| compound | symmetry | method | density of states at the Fermi energy including spin-orbit interaction [per eV per atom] |
|---|---|---|---|
| tetragonal FeSb2O6 | P42/mnm, no. 136 | r2SCAN | 0.17 |